## NbScC2 (#166)
DFT (PBE) results
Fermi-level density of states: 0.157 states/eV per atom
mean Fermi speed: 5.560 10⁵ m/s